Calculated properties

We ran rVV10 on C$_{16}$H$_4$F$_6$P$_2$Te$_2$ in P$\bar{1}$ and found that its hole eff. mass (directional harmonic avg.) is 1.383 m₀.
We ran LAK on Ge5Si2 in R3m (at 3 GPa) and found that its hole eff. mass (directional harmonic avg.) is 0.147 m₀.
We ran r2SCAN+rVV10 on C$_2$N$_4$O$_4$S$_3$ in C2/c (-3% (001) biaxial strain) and found that its hole eff. mass (directional harmonic avg.) is 2.992 m₀, its energy difference ΔE with respect to the unstrained lattice is 2.809 meV/atom and its half-trace of the in-plane stress tensor (compression negative) is -1.146 GPa.
We ran DFT-r2SCAN on C$_3$H$_6$N$_8$ in P$\bar{1}$ (remark: doubtful) and found that its hole eff. mass (directional harmonic avg.) is 2.665 m₀.